Simulation summary

KNaMg2As2 (P4mm) by DFT-LDA → cell volume per atom 23.6 A^3/atom
PtHfSr$_2$O$_6$ (C2/m), -1.5% (001) biaxial strain by r²SCAN → cell volume per atom 12.8 A^3/atom